Simulation summary

We ran DLPNO-CCSD(T)/CBS//B3LYP-D4 plus ωB97M-V/SMD solvation on OH⁻-induced splitting of the Si–O bond in the borosilicate glass model Si(OH)$_{3}$-OB(OH)$_{2}$ under aqueous conditions (microsolvated by 3 extra waters, 1 mol/L etchant, associative route) (remark: this method missed its lab check) and found that its ΔG‡(25 °C, largest rise from reactants or any earlier minimum) is 59.7 kJ mol⁻¹ and its log₁₀(k$_{TST}$/s⁻¹) per bond (25 °C, [etchant] = 1 M) is 2.3.